Relaxed structures from a DFT study of Sr in place of Hf at the head-to-tail 90° domain wall on (011) in polar orthorhombic (Pca21) HfO2

They can include metastable forms and reference structures, such as a clean host or a free molecule. Learned potentials proposed many of the starting structures, and made any amorphous part.

The defect with the wall at one place (Hf87O176Sr, charge -2), relaxed in r2SCAN+rVV10:
264
Lattice="7.1141 5.2312 0 0 10.4624 0 3.5564 -0.0795 39.3342" pbc="T T T"
O 1.451 3.372 0.35
O 1.451 8.602 0.354
O 4.865 3.716 0.807
O 1.619 6.046 0.832
O 4.866 8.947 0.808
O 1.619 11.279 0.833
Hf 6.682 7.959 0.853
Hf 6.681 13.189 0.851
Hf 3.169 2.466 0.955
O 5.034 6.353 1.006
Hf 3.17 7.697 0.953
O 5.037 11.584 1.008
O 6.783 9.689 2.155
O 6.782 14.921 2.154
O 2.958 4.065 2.532
O 2.958 9.296 2.531
Hf 4.835 5.044 2.622
O 7.154 7.102 2.62
Hf 4.835 10.275 2.622
O 7.155 12.334 2.62
Hf 1.331 5.399 2.769
O 3.2 6.666 2.781
Hf 1.331 10.629 2.77
O 3.2 11.896 2.782
O 4.958 8.547 3.892
O 4.958 13.779 3.891
Hf 3 2.776 4.409
O 1.151 3.802 4.354
O 5.43 5.924 4.359
Hf 3 8.007 4.409
O 1.151 9.034 4.354
O 5.43 11.155 4.359
O 1.422 1.204 4.622
O 1.422 6.436 4.622
Hf 6.654 7.676 4.555
Hf 6.654 12.907 4.554
O 3.175 4.518 5.641
O 3.175 9.749 5.641
O 3.663 7.143 6.123
O 6.462 9.249 6.131
O 3.663 12.374 6.123
O 6.462 14.48 6.131
Hf 1.201 5.055 6.197
Hf 1.201 10.286 6.197
Hf 4.865 5.39 6.321
Hf 4.865 10.621 6.321
O 6.733 6.623 6.405
O 6.733 11.854 6.405
O 1.381 3.31 7.421
O 1.381 8.541 7.421
O 4.674 3.818 7.894
O 1.884 5.917 7.897
O 4.674 9.049 7.894
O 1.884 11.148 7.897
Hf 6.517 8.001 7.981
Hf 6.517 13.232 7.981
Hf 3.078 2.448 8.102
Hf 3.078 7.679 8.102
O 4.939 6.44 8.181
O 4.939 11.671 8.181
O 6.705 4.493 9.242
O 6.705 9.725 9.242
O 2.898 4.015 9.666
O 7.203 7.117 9.668
O 2.898 9.246 9.666
O 7.203 12.348 9.668
Hf 4.723 5.066 9.761
Hf 4.723 10.298 9.762
Hf 1.303 5.369 9.885
O 3.126 6.632 9.949
Hf 1.303 10.6 9.885
O 3.126 11.863 9.949
O 4.894 3.336 11.002
O 4.894 8.568 11.002
O 1.202 3.766 11.445
O 5.305 5.989 11.444
O 1.201 8.997 11.444
O 5.305 11.22 11.444
Hf 2.976 2.714 11.574
Hf 6.628 7.72 11.637
Hf 2.976 7.945 11.574
Hf 6.628 12.951 11.637
O 1.355 1.15 11.739
O 1.355 6.381 11.739
O 6.498 4.126 13.043
O 3.169 4.379 13.01
O 6.498 9.358 13.044
O 3.169 9.611 13.009
O 3.51 1.779 13.294
O 3.51 7.01 13.294
O 6.58 6.734 13.435
Hf 8.277 10.279 13.352
O 6.58 11.965 13.435
Hf 8.276 15.51 13.352
Hf 4.896 5.367 13.462
Hf 4.896 10.598 13.462
O 1.372 3.312 14.58
O 1.371 8.543 14.58
O 5.077 3.698 15.049
O 5.076 8.928 15.049
O 8.286 5.995 15.126
O 8.286 11.226 15.127
Hf 3.253 2.699 15.179
Hf 3.253 7.928 15.18
O 4.896 6.338 15.322
Hf 6.768 7.646 15.294
O 4.898 11.569 15.322
Hf 6.768 12.876 15.295
O 3.145 4.437 16.398
O 3.145 9.667 16.398
O 6.984 4.006 16.789
O 6.983 9.236 16.79
O 2.742 1.839 16.908
Hf 5.098 4.993 16.942
O 2.74 7.071 16.91
Hf 5.098 10.223 16.942
Hf 8.596 5.354 17.101
O 6.735 6.595 17.093
Hf 8.596 10.585 17.102
O 6.737 11.827 17.094
O 4.964 3.244 18.121
O 4.962 8.474 18.125
O 4.467 5.867 18.64
O 8.786 8.998 18.62
O 4.468 11.097 18.639
O 8.784 14.234 18.622
Hf 6.922 7.965 18.736
Hf 6.924 13.198 18.736
Hf 3.272 2.393 18.878
O 8.509 6.407 18.927
Hf 3.267 7.627 18.881
O 8.51 11.636 18.93
O 6.733 4.503 19.871
O 6.737 9.729 19.869
O 3.482 3.949 20.394
O 6.225 7.108 20.409
O 3.479 9.188 20.395
O 6.22 12.341 20.401
Hf 8.717 5.005 20.519
Hf 8.724 10.223 20.515
Hf 5.05 5.348 20.648
O 3.192 1.319 20.702
O 3.193 6.554 20.706
Hf 5.056 10.576 20.652
O 8.515 8.448 21.629
O 8.516 13.695 21.614
O 5.276 3.784 22.177
O 7.992 5.853 22.191
O 5.278 9.024 22.178
O 7.981 11.075 22.163
Hf 3.396 2.722 22.287
Hf 3.391 7.978 22.286
Hf 6.836 7.62 22.441
Hf 6.849 12.844 22.43
O 4.98 6.423 22.484
O 4.985 11.65 22.481
O 3.18 4.5 23.357
O 3.208 9.763 23.383
O 2.567 7.158 23.898
O 7.063 9.179 23.946
O 2.682 1.888 23.963
O 7.079 3.919 23.963
Hf 5.181 4.99 24.045
Hf 5.194 10.238 24.077
Hf 8.637 5.345 24.223
Hf 8.639 10.588 24.198
O 6.766 6.542 24.293
O 6.754 11.766 24.251
O 4.996 8.492 25.241
O 4.995 3.28 25.281
O 4.256 5.895 25.515
O 8.842 9.053 25.725
O 8.971 14.275 25.669
O 4.469 11.102 25.759
Hf 7.017 13.197 25.845
Hf 6.996 7.982 25.859
Hf 3.291 2.393 26.017
Hf 3.29 7.61 25.985
O 8.528 11.661 26.038
O 8.596 6.43 26.055
O 7.028 4.417 26.923
O 6.788 9.788 26.99
O 3.325 3.798 27.593
O 6.422 7.251 27.589
O 3.531 9.155 27.582
O 6.237 12.38 27.569
Hf 8.796 4.983 27.652
Sr 5.109 5.263 27.715
Hf 8.754 10.249 27.65
Hf 5.092 10.577 27.771
O 3.235 1.294 27.865
O 3.079 6.614 27.859
O 8.545 13.751 28.914
O 8.52 8.569 29.012
Hf 3.389 2.703 29.438
O 8.08 5.877 29.369
Hf 3.442 7.936 29.429
O 5.301 9.051 29.353
O 7.999 11.093 29.366
O 5.22 3.658 29.547
Hf 6.839 7.62 29.562
O 4.993 11.583 29.633
Hf 6.851 12.856 29.563
O 4.947 6.52 29.819
O 3.21 4.474 30.71
O 3.232 9.676 30.689
O 7.061 3.961 31.19
Hf 5.196 5.012 31.202
O 9.866 7.071 31.186
O 7.016 9.198 31.218
Hf 5.195 10.245 31.209
O 9.761 12.339 31.159
Hf 8.645 5.33 31.336
Hf 8.62 10.56 31.312
O 6.748 11.819 31.438
O 6.822 6.558 31.456
O 5.018 3.289 32.548
O 5.001 8.492 32.493
O 4.509 5.869 32.942
Hf 6.984 7.933 33
O 8.82 8.98 32.959
O 4.522 11.095 32.953
Hf 6.985 13.175 33.002
O 8.822 14.225 32.969
Hf 3.315 2.393 33.125
Hf 3.299 7.615 33.093
O 8.569 6.366 33.232
O 8.54 11.588 33.212
O 6.797 9.636 34.348
O 6.806 4.414 34.352
O 3.469 3.964 34.749
O 6.306 7.05 34.722
O 3.483 9.19 34.741
O 6.317 12.281 34.725
Hf 8.783 5.01 34.789
Hf 8.77 10.242 34.78
Hf 5.079 5.307 34.883
Hf 5.084 10.54 34.9
O 3.255 1.356 34.992
O 3.238 6.588 34.974
O 8.603 8.535 36.114
O 8.607 13.767 36.116
O 5.172 3.702 36.528
O 8.202 5.939 36.502
O 5.172 8.934 36.533
O 8.2 11.167 36.5
Hf 3.405 2.651 36.597
Hf 3.407 7.875 36.586
Hf 6.864 7.665 36.652
Hf 6.865 12.898 36.655
O 5.009 6.304 36.763
O 5.017 11.54 36.776
O 10.324 9.523 38.137
O 10.324 14.753 38.137
O 6.984 4.05 38.153
O 6.984 9.279 38.156
O 10.001 6.94 38.339
O 10.003 12.171 38.335
Hf 5.209 5.003 38.376
Hf 5.209 10.23 38.38
Hf 8.596 5.307 38.467
O 6.883 6.67 38.467
Hf 8.596 10.539 38.467
O 6.891 11.903 38.47

The defect with the wall at one place (Hf87O176Sr, charge -2), relaxed in r2SCAN+rVV10:
264
Lattice="7.1141 5.2312 0 0 10.4624 0 3.5564 -0.0795 39.3342" pbc="T T T"
O 1.422 3.348 0.258
O 1.422 8.579 0.258
O 4.831 3.734 0.728
O 4.832 8.964 0.727
O 1.622 6.031 0.805
O 1.621 11.262 0.805
Hf 6.655 7.964 0.859
Hf 6.654 13.197 0.858
Hf 3.14 2.45 0.973
O 5.011 6.374 1
Hf 3.14 7.682 0.972
O 5.01 11.605 1.001
O 6.763 9.703 2.076
O 6.763 14.935 2.076
O 2.924 4.042 2.467
O 2.925 9.273 2.468
Hf 4.81 5.029 2.62
O 7.167 7.107 2.588
Hf 4.81 10.259 2.621
O 7.166 12.337 2.586
Hf 1.312 5.39 2.779
O 3.173 6.632 2.771
Hf 1.312 10.621 2.78
O 3.171 11.864 2.772
O 4.945 8.51 3.803
O 4.944 13.743 3.8
O 1.123 3.808 4.301
O 5.44 5.903 4.319
O 1.122 9.035 4.299
O 5.44 11.133 4.317
Hf 2.984 2.772 4.414
Hf 2.986 8.001 4.415
O 1.397 1.21 4.609
O 1.399 6.443 4.605
Hf 6.641 7.663 4.559
Hf 6.636 12.891 4.556
O 3.175 4.539 5.55
O 3.171 9.764 5.547
O 3.682 7.144 6.087
O 6.428 9.224 6.074
O 3.688 12.377 6.08
O 6.426 14.447 6.072
Hf 1.191 5.041 6.197
Hf 1.184 10.259 6.192
Hf 4.858 5.384 6.326
Hf 4.852 10.612 6.33
O 6.714 6.59 6.384
O 6.715 11.818 6.381
O 1.392 3.269 7.292
O 1.392 8.484 7.307
O 1.927 11.112 7.841
O 4.631 3.821 7.855
O 1.915 5.889 7.869
O 4.63 9.061 7.857
Hf 6.516 8.014 7.963
Hf 6.511 13.221 7.965
Hf 3.058 2.417 8.108
Hf 3.072 7.656 8.118
O 4.928 6.46 8.162
O 4.923 11.686 8.159
O 6.728 4.537 9.034
O 6.7 9.799 9.06
O 2.828 3.955 9.642
O 7.341 7.194 9.575
O 2.845 9.215 9.623
O 7.224 12.386 9.641
Hf 4.726 5.026 9.722
Hf 4.714 10.274 9.755
Hf 1.27 5.381 9.9
Hf 1.268 10.625 9.875
O 3.153 11.802 9.929
O 3.142 6.578 9.971
O 4.911 8.528 10.919
O 4.912 3.317 10.959
O 5.653 5.931 11.191
O 8.049 9.081 11.347
O 1.065 9.089 11.402
O 5.437 11.139 11.437
Hf 2.89 2.771 11.523
Hf 2.911 8.018 11.536
O 1.379 1.235 11.716
O 1.311 6.466 11.732
Hf 6.618 7.646 11.663
Hf 6.617 12.892 11.694
O 2.877 4.452 12.601
O 3.119 9.825 12.668
O 3.67 1.954 13.247
O 3.484 7.287 13.266
O 6.376 9.192 13.26
Hf 8.224 10.251 13.329
O 6.583 14.297 13.27
Hf 8.267 15.517 13.327
Sr 4.797 5.299 13.39
Hf 4.815 10.614 13.448
O 6.827 6.65 13.536
O 6.672 11.793 13.543
O 1.361 3.325 14.592
O 1.387 8.606 14.691
O 1.907 0.668 15.043
O 1.826 5.914 15.046
O 4.605 9.087 15.03
Hf 6.465 7.973 15.106
Hf 6.518 13.202 15.115
Hf 3.055 2.43 15.24
O 4.687 3.695 15.223
Hf 3.068 7.656 15.238
O 4.914 11.62 15.31
O 4.96 6.555 15.495
O 6.697 4.51 16.388
O 6.674 9.713 16.367
O 7.259 7.144 16.836
O 2.845 3.998 16.867
Hf 4.71 5.049 16.879
O 2.891 9.235 16.896
Hf 4.712 10.282 16.886
O 7.154 12.338 16.863
Hf 8.401 5.365 16.989
Hf 8.376 10.598 17.013
O 3.159 1.393 17.114
O 3.084 6.595 17.131
O 4.889 3.326 18.225
O 4.906 8.529 18.17
O 5.396 5.906 18.618
O 8.198 9.03 18.646
O 5.384 11.132 18.63
O 8.2 14.248 18.636
Hf 2.921 2.749 18.678
Hf 2.922 7.969 18.676
Hf 6.608 7.652 18.769
Hf 6.591 12.892 18.801
O 8.481 6.394 18.888
O 8.452 11.634 18.908
O 3.1 4.451 20.027
O 3.11 9.673 20.023
O 3.589 1.855 20.402
O 6.437 4.001 20.426
O 3.601 7.087 20.398
O 6.424 9.227 20.418
Hf 8.251 5.048 20.456
Hf 8.237 10.278 20.466
Hf 4.827 5.344 20.559
Hf 4.822 10.577 20.576
O 6.668 6.625 20.65
O 6.652 11.855 20.669
O 8.413 8.572 21.791
O 8.418 13.802 21.789
O 4.732 3.74 22.204
O 8.822 5.971 22.176
O 4.732 8.971 22.209
O 8.82 11.205 22.178
Hf 3.041 2.471 22.331
Hf 3.042 7.7 22.328
Hf 6.499 7.913 22.262
Hf 6.501 13.152 22.273
O 4.897 6.341 22.439
O 4.889 11.577 22.452
O 2.922 4.084 23.832
O 6.695 4.33 23.81
O 2.921 9.313 23.835
O 6.695 9.561 23.81
O 7.02 6.978 24.01
O 7.022 12.21 24.014
O 3.016 1.475 24.147
Hf 4.696 5.04 24.052
Hf 8.423 5.343 24.143
O 3.024 6.704 24.144
Hf 4.696 10.267 24.056
Hf 8.423 10.573 24.144
O 4.898 3.331 25.361
O 4.898 8.561 25.365
O 4.739 6.007 25.841
O 8.597 8.902 25.817
O 4.738 11.24 25.842
O 8.596 14.133 25.818
Hf 6.78 7.912 25.862
Hf 6.779 13.144 25.864
Hf 3.18 2.424 25.964
O 8.425 6.308 26.017
Hf 3.179 7.655 25.962
O 8.429 11.539 26.016
O 6.68 4.413 27.167
O 6.681 9.645 27.165
O 3.391 4.024 27.541
O 3.391 9.255 27.541
Hf 8.627 5 27.633
O 6.31 7.059 27.632
Hf 8.627 10.231 27.633
O 6.311 12.289 27.633
O 3.15 1.392 27.79
Hf 5.019 5.356 27.779
O 3.15 6.623 27.789
Hf 5.019 10.586 27.78
O 8.506 8.504 28.902
O 8.506 13.735 28.902
Hf 3.349 2.732 29.419
O 5.199 3.758 29.364
O 8.035 5.88 29.37
Hf 3.349 7.963 29.419
O 5.199 8.989 29.364
O 8.035 11.112 29.37
O 4.928 6.391 29.632
Hf 6.811 7.633 29.566
O 4.928 11.622 29.632
Hf 6.811 12.864 29.566
O 3.175 4.474 30.651
O 3.175 9.706 30.651
O 7.002 3.975 31.142
O 9.802 7.099 31.134
O 7.002 9.206 31.142
O 9.801 12.33 31.134
Hf 5.148 5.011 31.208
Hf 5.148 10.242 31.208
Hf 8.599 5.346 31.332
Hf 8.599 10.577 31.332
O 6.73 6.58 31.415
O 6.73 11.811 31.415
O 4.968 3.266 32.432
O 4.968 8.497 32.431
O 4.466 5.873 32.908
O 8.79 9.005 32.905
O 4.466 11.104 32.908
O 8.79 14.236 32.905
Hf 6.946 7.958 32.993
Hf 6.946 13.189 32.993
Hf 3.272 2.404 33.114
Hf 3.272 7.635 33.114
O 8.525 6.396 33.192
O 8.525 11.627 33.192
O 6.759 4.45 34.252
O 6.759 9.681 34.252
O 3.452 3.972 34.678
O 6.26 7.074 34.679
O 3.452 9.203 34.678
O 6.26 12.305 34.679
Hf 8.741 5.023 34.773
Hf 8.741 10.254 34.773
Hf 5.046 5.325 34.897
Hf 5.046 10.556 34.897
O 3.224 1.357 34.96
O 3.224 6.588 34.96
O 8.569 8.524 36.013
O 8.569 13.755 36.013
O 5.149 3.723 36.456
O 8.158 5.945 36.455
O 5.149 8.954 36.456
O 8.158 11.176 36.456
Hf 3.374 2.671 36.586
Hf 6.835 7.677 36.649
Hf 3.374 7.902 36.586
Hf 6.836 12.908 36.65
O 4.995 6.338 36.752
O 4.995 11.569 36.751
O 10.295 9.568 38.02
O 10.295 14.798 38.021
O 6.966 4.082 38.056
O 6.966 9.313 38.056
O 9.954 6.967 38.306
O 9.953 12.198 38.306
Hf 5.188 5.004 38.364
O 6.884 6.69 38.447
Hf 5.188 10.235 38.364
O 6.883 11.921 38.447
Hf 8.568 5.323 38.474
Hf 8.568 10.554 38.475

The defect with the wall at one place (Hf87O176Sr, charge -2), relaxed in r2SCAN+rVV10:
264
Lattice="7.1141 5.2312 0 0 10.4624 0 3.5564 -0.0795 39.3342" pbc="T T T"
O 1.449 3.361 0.299
O 1.45 8.592 0.299
O 4.862 3.726 0.762
O 1.627 6.043 0.814
O 4.862 8.957 0.762
O 1.627 11.274 0.814
Hf 6.682 7.961 0.852
Hf 6.682 13.192 0.852
Hf 3.167 2.46 0.96
O 5.037 6.365 1
Hf 3.167 7.691 0.959
O 5.037 11.596 1.001
O 6.784 9.697 2.11
O 6.784 14.928 2.11
O 2.952 4.056 2.492
O 2.952 9.288 2.492
Hf 4.834 5.038 2.617
O 7.169 7.106 2.601
Hf 4.834 10.269 2.617
O 7.169 12.337 2.601
Hf 1.331 5.397 2.77
O 3.195 6.65 2.771
Hf 1.331 10.628 2.77
O 3.195 11.882 2.771
O 4.96 8.533 3.843
O 4.96 13.764 3.843
O 1.146 3.805 4.319
O 5.442 5.917 4.334
O 1.146 9.037 4.319
O 5.442 11.148 4.334
Hf 3 2.776 4.405
Hf 3 8.007 4.405
O 1.417 1.211 4.609
O 1.417 6.442 4.609
Hf 6.654 7.673 4.554
Hf 6.654 12.904 4.554
O 3.179 4.527 5.593
O 3.178 9.758 5.593
O 3.675 7.144 6.096
O 6.457 9.242 6.097
O 3.675 12.375 6.096
O 6.457 14.473 6.096
Hf 1.201 5.051 6.191
Hf 1.201 10.282 6.191
Hf 4.866 5.388 6.319
Hf 4.865 10.619 6.319
O 6.728 6.612 6.39
O 6.727 11.844 6.39
O 1.384 3.299 7.374
O 1.384 8.53 7.375
O 4.67 3.821 7.858
O 1.894 5.914 7.868
O 4.671 9.053 7.858
O 1.895 11.145 7.868
Hf 6.518 8.002 7.974
Hf 6.517 13.233 7.975
Hf 3.078 2.448 8.101
Hf 3.079 7.68 8.099
O 4.934 6.447 8.165
O 4.933 11.678 8.165
O 6.708 4.501 9.198
O 6.708 9.732 9.2
O 2.895 4.014 9.629
O 7.214 7.117 9.639
O 2.897 9.246 9.627
O 7.209 12.346 9.641
Hf 4.725 5.066 9.755
Hf 4.724 10.299 9.756
Hf 1.306 5.366 9.883
O 3.116 6.627 9.929
Hf 1.306 10.597 9.882
O 3.118 11.858 9.932
O 4.895 3.327 10.953
O 4.897 8.559 10.952
O 1.212 3.763 11.412
O 5.297 5.998 11.416
O 1.212 8.987 11.405
O 5.297 11.228 11.422
Hf 2.983 2.71 11.573
Hf 6.633 7.727 11.629
Hf 2.986 7.939 11.57
Hf 6.631 12.952 11.632
O 1.349 1.148 11.723
O 1.348 6.379 11.724
O 6.496 4.15 12.969
O 3.183 4.375 12.985
O 6.495 9.387 12.979
O 3.183 9.607 12.97
O 3.505 1.77 13.281
O 3.504 6.997 13.278
Hf 8.279 10.275 13.349
Hf 8.283 15.49 13.338
O 6.559 6.756 13.411
O 6.567 11.981 13.425
Hf 4.908 5.376 13.468
Hf 4.901 10.609 13.469
O 1.371 3.292 14.513
O 1.37 8.508 14.522
O 5.12 3.72 15.022
O 5.106 8.937 15.022
O 8.215 5.947 15.103
O 8.247 11.198 15.129
Hf 3.266 2.743 15.16
Hf 3.261 7.932 15.169
O 4.908 6.361 15.315
Hf 6.79 7.617 15.305
O 4.904 11.598 15.322
Hf 6.778 12.856 15.322
O 3.174 4.49 16.32
O 3.141 9.678 16.307
O 2.617 1.916 16.832
O 7.024 9.189 16.794
O 7.008 14.45 16.776
Hf 5.122 4.998 16.945
O 2.738 7.094 16.896
Hf 5.106 10.198 16.91
Hf 8.621 5.366 17.094
O 6.72 6.557 17.088
Hf 8.62 10.584 17.122
O 6.742 11.795 17.126
O 4.981 3.268 18.141
O 4.98 8.514 18.188
O 4.268 11.132 18.409
O 1.812 3.794 18.554
O 1.683 9.039 18.607
O 4.466 5.871 18.651
Hf 6.977 7.971 18.726
Hf 6.955 13.218 18.739
Hf 3.273 2.38 18.871
O 8.491 6.428 18.92
Hf 3.27 7.625 18.91
O 8.562 11.662 18.94
O 6.999 9.649 19.803
O 6.761 4.555 19.88
O 3.503 3.929 20.464
Hf 8.722 5.017 20.535
O 6.218 7.15 20.452
O 3.294 9.037 20.477
Hf 8.765 10.212 20.536
O 6.397 12.483 20.468
Sr 5.084 10.495 20.601
O 3.05 1.383 20.741
Hf 5.067 5.346 20.655
O 3.207 6.526 20.75
O 8.518 8.519 21.796
O 8.492 13.798 21.893
O 5.274 3.82 22.236
O 8.046 11.106 22.25
Hf 3.414 2.708 22.309
O 7.971 5.862 22.25
Hf 3.362 7.939 22.32
Hf 6.825 7.625 22.448
O 5.195 8.892 22.429
Hf 6.811 12.851 22.444
O 4.967 6.355 22.516
O 4.918 11.753 22.702
O 3.204 4.455 23.562
O 3.182 9.714 23.585
O 2.615 1.884 24.04
O 6.995 3.965 24.095
Hf 5.17 5.012 24.09
O 2.717 7.078 24.065
O 7.041 9.191 24.068
Hf 5.171 10.243 24.084
Hf 8.593 5.334 24.195
Hf 8.618 10.566 24.217
O 6.719 6.587 24.322
O 6.792 11.79 24.337
O 4.968 3.252 25.353
O 4.985 8.51 25.407
O 4.482 5.862 25.833
O 4.471 11.099 25.824
O 8.808 14.223 25.841
Hf 6.961 7.958 25.878
O 8.812 9.005 25.851
Hf 6.96 13.176 25.876
Hf 3.27 2.379 25.972
Hf 3.286 7.619 26.003
O 8.512 6.368 26.094
O 8.539 11.608 26.112
O 6.761 4.456 27.141
O 6.771 9.697 27.145
O 3.483 3.956 27.622
O 6.273 7.085 27.609
O 3.471 9.192 27.63
O 6.263 12.318 27.606
Hf 8.742 5.004 27.652
Hf 8.754 10.236 27.661
Hf 5.069 5.336 27.773
Hf 5.063 10.566 27.759
O 3.189 1.347 27.867
O 3.204 6.577 27.883
O 8.55 8.488 28.912
O 8.546 13.718 28.911
Hf 3.418 2.715 29.429
O 5.265 3.761 29.398
O 8.052 5.862 29.384
Hf 3.417 7.951 29.439
O 5.265 8.993 29.394
O 8.054 11.096 29.386
Hf 6.851 12.845 29.549
Hf 6.853 7.616 29.551
O 4.979 11.604 29.645
O 4.985 6.377 29.655
O 3.22 4.462 30.681
O 3.22 9.693 30.685
O 7.048 3.959 31.172
Hf 5.202 5.004 31.214
O 9.84 7.087 31.157
O 7.047 9.191 31.171
Hf 5.202 10.237 31.211
O 9.839 12.318 31.16
Hf 8.638 5.336 31.332
Hf 8.639 10.566 31.332
O 6.771 6.575 31.43
O 6.767 11.806 31.428
O 5.009 3.263 32.467
O 5.009 8.494 32.464
O 4.511 5.865 32.93
O 8.827 8.993 32.937
O 4.512 11.096 32.929
O 8.827 14.224 32.938
Hf 6.988 7.945 32.995
Hf 6.988 13.175 32.995
Hf 3.311 2.393 33.111
Hf 3.312 7.625 33.113
O 8.557 6.379 33.207
O 8.555 11.61 33.207
O 6.797 4.431 34.292
O 6.797 9.662 34.293
O 3.485 3.964 34.709
O 6.3 7.064 34.7
O 3.485 9.195 34.709
O 6.301 12.295 34.7
Hf 8.777 5.014 34.778
Hf 8.777 10.245 34.778
Hf 5.083 5.317 34.895
Hf 5.084 10.549 34.895
O 3.252 1.353 34.972
O 3.251 6.585 34.972
O 8.604 8.527 36.056
O 8.604 13.758 36.057
O 5.179 3.716 36.49
O 8.191 5.937 36.475
O 5.179 8.947 36.49
O 8.191 11.168 36.475
Hf 3.409 2.661 36.586
Hf 3.409 7.893 36.586
Hf 6.867 7.67 36.65
Hf 6.867 12.901 36.65
O 5.02 6.326 36.76
O 5.02 11.557 36.76
O 6.991 4.064 38.101
O 6.992 9.295 38.102
O 10.326 9.549 38.069
O 10.326 14.781 38.069
O 9.987 6.958 38.317
O 9.987 12.189 38.317
Hf 5.215 5.003 38.368
Hf 5.215 10.235 38.368
Hf 8.598 5.316 38.468
O 6.899 6.678 38.457
Hf 8.598 10.547 38.468
O 6.899 11.91 38.457
